Relaxed structures from a DFT study of these cases, among others:
- the reaction H(surface) + HBr(g) → Br(surface) + H2(g) on Si(110), with one H on each top Si atom, after replacing 0.8 H per nm² by Br
- the reaction H(surface) + 1/2 Br2(g) → Br(surface) + 1/2 H2(g) on Si(110), with one H on each top Si atom, after replacing 0.8 H per nm² by Br
- the removal of one surface atom as SiBr(g) on Si(110), with one H on each top Si atom, after replacing 0.8 H per nm² by Br
- the removal of one surface atom as SiH(g) on Si(110), with one H on each top Si atom
- the reaction H(surface) + HBr(g) → Br(surface) + H2(g) on Si(110), with one H on each top Si atom, after replacing 2.4 H per nm² by Br
- the reaction H(surface) + 1/2 Br2(g) → Br(surface) + 1/2 H2(g) on Si(110), with one H on each top Si atom, after replacing 2.4 H per nm² by Br
- the removal of one surface atom as SiBr(g) on Si(110), with one H on each top Si atom, after replacing 2.4 H per nm² by Br
- the removal of one surface atom as SiBr2(g) on Si(110), with one H on each top Si atom, after replacing 2.4 H per nm² by Br

They can include metastable forms and reference structures, such as a clean host or a free molecule. Learned potentials proposed many of the starting structures, and made any amorphous part.

The surface at one coverage (BrH23Si60), relaxed in r2SCAN+rVV10 with the first 24 atoms held:
84
Lattice="11.531 0 0 0 10.8715 0 0 0 30" pbc="T T F"
H 0 0.874 2
H 3.844 0.874 2
H 7.687 0.874 2
H 1.922 3.203 2
H 5.766 3.203 2
H 9.609 3.203 2
H 0 6.309 2
H 3.844 6.309 2
H 7.687 6.309 2
H 1.922 8.639 2
H 5.766 8.639 2
H 9.609 8.639 2
Si 0 0 3.214
Si 3.844 0 3.214
Si 7.687 0 3.214
Si 1.922 4.077 3.214
Si 5.766 4.077 3.214
Si 9.609 4.077 3.214
Si 0 5.436 3.214
Si 3.844 5.436 3.214
Si 7.687 5.436 3.214
Si 1.922 9.513 3.214
Si 5.766 9.513 3.214
Si 9.609 9.513 3.214
Si -0.001 1.36 5.127
Si 3.846 1.36 5.127
Si 7.688 1.36 5.132
Si 1.922 2.715 5.125
Si 5.766 2.719 5.13
Si 9.609 2.719 5.13
Si 0 6.795 5.127
Si 3.845 6.795 5.127
Si 7.688 6.794 5.129
Si 1.922 8.154 5.128
Si 5.767 8.154 5.127
Si 9.608 8.154 5.127
Si -0.001 0.006 7.048
Si 3.847 0.006 7.048
Si 1.923 4.07 7.044
Si 0.004 5.43 7.041
Si 3.843 5.43 7.041
Si 7.689 5.431 7.047
Si 1.923 9.524 7.04
Si 5.767 9.517 7.044
Si 9.61 9.517 7.044
Si 7.689 0.004 7.059
Si 5.767 4.072 7.053
Si 9.61 4.072 7.053
Si 0.013 6.799 8.949
Si 3.835 6.799 8.949
Si 5.764 8.139 8.946
Si 9.615 8.139 8.946
Si 0.001 1.36 8.972
Si 3.847 1.36 8.972
Si 7.689 1.372 8.987
Si 1.924 2.719 8.971
Si 5.763 2.727 8.986
Si 9.616 2.726 8.986
Si 7.689 6.786 8.966
Si 1.924 8.168 8.956
Si 7.69 10.793 10.845
Si 1.924 4.099 10.874
Si 5.752 4.111 10.887
Si 9.627 4.111 10.887
Si 7.689 5.432 10.887
Si 0.012 5.453 10.865
Si 3.836 5.452 10.865
Si 1.924 9.522 10.876
Si 5.75 9.489 10.863
Si 9.629 9.489 10.863
Si -0.001 10.861 10.881
Si 3.848 10.861 10.881
H 3.861 0.855 12.099
H 11.518 0.854 12.099
H 1.923 3.232 12.091
H 5.704 3.259 12.108
H 9.674 3.259 12.108
H 0.021 6.333 12.073
H 3.826 6.332 12.074
H 7.69 6.32 12.09
H 1.924 8.642 12.084
H 5.771 8.625 12.081
H 9.608 8.625 12.081
Br 7.689 1.062 12.797

The surface at one coverage (Br3H21Si60), relaxed in r2SCAN+rVV10 with the first 24 atoms held:
84
Lattice="11.531 0 0 0 10.8715 0 0 0 30" pbc="T T F"
H 0 0.874 2
H 3.844 0.874 2
H 7.687 0.874 2
H 1.922 3.203 2
H 5.766 3.203 2
H 9.609 3.203 2
H 0 6.309 2
H 3.844 6.309 2
H 7.687 6.309 2
H 1.922 8.639 2
H 5.766 8.639 2
H 9.609 8.639 2
Si 0 0 3.214
Si 3.844 0 3.214
Si 7.687 0 3.214
Si 1.922 4.077 3.214
Si 5.766 4.077 3.214
Si 9.609 4.077 3.214
Si 0 5.436 3.214
Si 3.844 5.436 3.214
Si 7.687 5.436 3.214
Si 1.922 9.513 3.214
Si 5.766 9.513 3.214
Si 9.609 9.513 3.214
Si -0.001 1.36 5.125
Si 3.845 1.36 5.124
Si 7.688 1.357 5.135
Si 1.922 2.717 5.127
Si 5.768 2.719 5.128
Si 9.608 2.719 5.128
Si -0.001 6.795 5.127
Si 3.846 6.795 5.127
Si 7.688 6.797 5.13
Si 1.922 8.151 5.13
Si 5.766 8.154 5.127
Si 9.609 8.154 5.127
Si 1.923 4.085 7.038
Si 5.77 4.082 7.043
Si 9.607 4.082 7.043
Si 0.002 5.439 7.047
Si 3.844 5.439 7.047
Si 1.923 9.513 7.05
Si 5.766 9.506 7.05
Si 0.002 10.868 7.039
Si 3.844 10.868 7.038
Si 7.689 5.442 7.055
Si 9.611 9.506 7.05
Si 7.689 10.861 7.055
Si 0.008 1.378 8.935
Si 3.839 1.378 8.934
Si 5.771 2.708 8.948
Si 9.607 2.708 8.948
Si 7.689 1.347 8.983
Si 1.924 2.741 8.96
Si 0.008 6.792 8.973
Si 3.839 6.792 8.973
Si 7.689 6.795 8.991
Si 5.758 8.146 8.97
Si 9.62 8.146 8.97
Si 1.924 8.158 8.982
Si 1.924 9.605 10.846
Si 3.858 0.046 10.856
Si 11.52 0.046 10.856
Si 1.924 4.095 10.884
Si 5.742 4.056 10.861
Si 9.636 4.056 10.861
Si 7.689 5.35 10.856
Si 3.853 5.427 10.879
Si 11.526 5.427 10.878
Si 5.73 9.514 10.877
Si 9.648 9.514 10.877
Si 7.689 10.792 10.865
H 0.005 0.909 12.073
H 3.842 0.91 12.073
H 1.923 3.207 12.085
H 5.721 3.205 12.082
H 9.657 3.205 12.083
H 3.904 6.277 12.099
H 11.475 6.278 12.099
H 5.688 8.676 12.106
H 9.691 8.676 12.107
Br 7.689 1.061 12.812
Br 7.689 6.507 12.793
Br 1.923 8.466 12.793

The surface at one coverage (Br6H18Si60), relaxed in r2SCAN+rVV10 with the first 24 atoms held:
84
Lattice="11.531 0 0 0 10.8715 0 0 0 30" pbc="T T F"
H 0 0.874 2
H 3.844 0.874 2
H 7.687 0.874 2
H 1.922 3.203 2
H 5.766 3.203 2
H 9.609 3.203 2
H 0 6.309 2
H 3.844 6.309 2
H 7.687 6.309 2
H 1.922 8.639 2
H 5.766 8.639 2
H 9.609 8.639 2
Si 0 0 3.214
Si 3.844 0 3.214
Si 7.687 0 3.214
Si 1.922 4.077 3.214
Si 5.766 4.077 3.214
Si 9.609 4.077 3.214
Si 0 5.436 3.214
Si 3.844 5.436 3.214
Si 7.687 5.436 3.214
Si 1.922 9.513 3.214
Si 5.766 9.513 3.214
Si 9.609 9.513 3.214
Si 0.001 1.36 5.129
Si 3.844 1.36 5.129
Si 7.688 1.36 5.129
Si 1.922 2.718 5.127
Si 5.766 2.718 5.127
Si 9.61 2.718 5.127
Si 0.001 6.795 5.129
Si 3.844 6.795 5.129
Si 7.688 6.795 5.129
Si 1.922 8.153 5.127
Si 5.766 8.153 5.127
Si 9.61 8.153 5.127
Si 1.923 4.078 7.042
Si 5.767 4.078 7.042
Si 9.611 4.078 7.042
Si 0.001 5.433 7.049
Si 3.845 5.433 7.049
Si 7.689 5.433 7.049
Si 1.923 9.514 7.042
Si 5.767 9.514 7.042
Si 9.611 9.514 7.042
Si 0.001 10.869 7.049
Si 3.845 10.869 7.049
Si 7.689 10.869 7.049
Si 0.002 1.371 8.964
Si 3.846 1.371 8.964
Si 7.689 1.371 8.964
Si 1.924 2.719 8.957
Si 5.768 2.719 8.957
Si 9.611 2.719 8.957
Si 0.002 6.807 8.964
Si 3.846 6.807 8.964
Si 7.689 6.807 8.964
Si 1.924 8.155 8.957
Si 5.768 8.155 8.957
Si 9.611 8.155 8.957
Si 0.002 5.408 10.847
Si 3.846 5.408 10.847
Si 7.689 5.408 10.847
Si 0.002 10.844 10.847
Si 3.846 10.844 10.847
Si 7.689 10.844 10.847
Si 1.924 4.087 10.861
Si 5.768 4.087 10.861
Si 9.611 4.087 10.861
Si 1.924 9.523 10.861
Si 5.768 9.523 10.861
Si 9.611 9.523 10.861
H 1.924 3.281 12.106
H 5.767 3.281 12.106
H 9.611 3.281 12.106
H 1.924 8.717 12.106
H 5.767 8.717 12.106
H 9.611 8.717 12.106
Br 0.002 1.108 12.785
Br 3.846 1.108 12.785
Br 7.689 1.108 12.785
Br 0.002 6.544 12.785
Br 3.846 6.544 12.785
Br 7.689 6.544 12.785

The surface at one coverage (Br9H15Si60), relaxed in r2SCAN+rVV10 with the first 24 atoms held:
84
Lattice="11.531 0 0 0 10.8715 0 0 0 30" pbc="T T F"
H 0 0.874 2
H 3.844 0.874 2
H 7.687 0.874 2
H 1.922 3.203 2
H 5.766 3.203 2
H 9.609 3.203 2
H 0 6.309 2
H 3.844 6.309 2
H 7.687 6.309 2
H 1.922 8.639 2
H 5.766 8.639 2
H 9.609 8.639 2
Si 0 0 3.214
Si 3.844 0 3.214
Si 7.687 0 3.214
Si 1.922 4.077 3.214
Si 5.766 4.077 3.214
Si 9.609 4.077 3.214
Si 0 5.436 3.214
Si 3.844 5.436 3.214
Si 7.687 5.436 3.214
Si 1.922 9.513 3.214
Si 5.766 9.513 3.214
Si 9.609 9.513 3.214
Si 1.922 2.704 5.108
Si 5.766 2.704 5.108
Si 9.61 2.704 5.108
Si 0 6.808 5.123
Si 3.844 6.808 5.123
Si 7.688 6.808 5.123
Si 1.922 8.157 5.119
Si 5.766 8.157 5.119
Si 9.61 8.157 5.119
Si 0.001 1.341 5.162
Si 3.844 1.341 5.162
Si 7.688 1.341 5.162
Si 1.923 4.115 6.967
Si 5.766 4.115 6.967
Si 9.61 4.115 6.967
Si 0.001 5.46 7.046
Si 3.845 5.46 7.046
Si 7.688 5.46 7.046
Si 1.923 9.476 7.057
Si 5.766 9.476 7.057
Si 9.61 9.476 7.057
Si 0.001 10.827 7.1
Si 3.844 10.827 7.1
Si 7.688 10.827 7.1
Si 1.923 2.738 8.825
Si 5.767 2.738 8.825
Si 9.61 2.738 8.825
Si 0.001 1.38 8.985
Si 3.845 1.38 8.985
Si 7.689 1.38 8.985
Si 0.001 6.775 9.013
Si 3.845 6.775 9.013
Si 7.688 6.775 9.013
Si 1.923 8.118 8.969
Si 5.767 8.118 8.969
Si 9.61 8.118 8.969
H 1.923 9.027 10.145
H 5.767 9.027 10.145
H 9.61 9.027 10.145
Si 1.923 3.999 10.796
Si 5.766 3.999 10.796
Si 9.61 3.999 10.796
Si 0.001 5.317 10.873
Si 3.845 5.317 10.873
Si 7.688 5.317 10.873
Si 0 0.955 11.345
Si 3.844 0.955 11.345
Si 7.688 0.955 11.345
Si 1.922 2.076 12.116
Si 5.766 2.076 12.116
Si 9.61 2.076 12.116
Br 0.001 9.772 12.203
Br 3.844 9.772 12.203
Br 7.688 9.773 12.203
Br 0.001 6.37 12.848
Br 3.845 6.37 12.848
Br 7.689 6.37 12.848
Br 1.924 2.287 14.323
Br 5.768 2.287 14.323
Br 9.612 2.287 14.323

The surface at one coverage (Br12H12Si60), relaxed in r2SCAN+rVV10 with the first 24 atoms held:
84
Lattice="11.531 0 0 0 10.8715 0 0 0 30" pbc="T T F"
H 0 0.874 2
H 3.844 0.874 2
H 7.687 0.874 2
H 1.922 3.203 2
H 5.766 3.203 2
H 9.609 3.203 2
H 0 6.309 2
H 3.844 6.309 2
H 7.687 6.309 2
H 1.922 8.639 2
H 5.766 8.639 2
H 9.609 8.639 2
Si 0 0 3.214
Si 3.844 0 3.214
Si 7.687 0 3.214
Si 1.922 4.077 3.214
Si 5.766 4.077 3.214
Si 9.609 4.077 3.214
Si 0 5.436 3.214
Si 3.844 5.436 3.214
Si 7.687 5.436 3.214
Si 1.922 9.513 3.214
Si 5.766 9.513 3.214
Si 9.609 9.513 3.214
Si 1.922 2.687 5.098
Si 5.766 2.687 5.098
Si 9.61 2.687 5.098
Si 0 6.808 5.12
Si 3.844 6.808 5.12
Si 7.688 6.808 5.12
Si 1.922 8.168 5.115
Si 5.766 8.168 5.115
Si 9.61 8.168 5.115
Si 0.001 1.336 5.183
Si 3.844 1.336 5.183
Si 7.688 1.336 5.183
Si 1.923 4.051 6.979
Si 5.766 4.051 6.979
Si 9.61 4.051 6.978
Si 0.001 5.393 6.993
Si 3.845 5.393 6.993
Si 7.688 5.393 6.993
Si 1.923 9.556 7.009
Si 5.766 9.556 7.009
Si 9.61 9.556 7.009
Si 0.001 0.028 7.194
Si 3.844 0.028 7.194
Si 7.688 0.028 7.194
Si 1.923 8.075 8.78
Si 5.767 8.075 8.78
Si 9.61 8.075 8.78
Si 1.924 2.763 8.921
Si 5.767 2.763 8.921
Si 9.611 2.763 8.921
Si 0.001 6.768 8.884
Si 3.845 6.768 8.884
Si 7.688 6.768 8.884
Si 0.002 1.404 9.186
Si 3.845 1.403 9.186
Si 7.689 1.404 9.186
Br 1.923 9.315 10.63
Br 5.767 9.315 10.63
Br 9.611 9.315 10.63
Si 1.923 4.2 10.778
Si 5.767 4.2 10.778
Si 9.61 4.2 10.778
Si 0.001 5.499 10.847
Si 3.845 5.499 10.847
Si 7.689 5.499 10.847
Si -0.001 1.243 11.652
Si 3.843 1.242 11.652
Si 7.687 1.243 11.652
Si 1.921 2.441 12.265
Si 5.765 2.441 12.265
Si 9.608 2.441 12.265
Br 0.002 6.674 12.739
Br 3.845 6.674 12.739
Br 7.689 6.674 12.739
Br 0.001 10.458 13.171
Br 3.845 10.457 13.171
Br 7.689 10.458 13.171
Br 1.924 2.944 14.422
Br 5.767 2.944 14.422
Br 9.611 2.945 14.421
